Computed values

## cubic CaYIr [F-43m, No. 216]
r²SCAN results
lattice parameter a: 6.785 Å
crystal density: 6.830 g cm⁻³
mean NN distance: 2.938 Å
shortest interatomic distance: 2.938 Å